Simulation summary

With HSE06 on r2SCAN+rVV10 geometries, we obtain for La–Gd co-doped polar o-phase Hf₀.₅Zr₀.₅O₂ (Pca2_1) with La on 6.25% and Gd on 6.25% of cation sites, compensated by vacancies on 3.12% of O sites (fully relaxed, one Hf₁₄Zr₁₄La₂Gd₂O₆₂ SQS, uniform shift-across (SA) switching path through Pbcm, O passing through the cation planes) (remark: 4f levels left out) a calculated band gap (at the transition state) of 4.81 eV.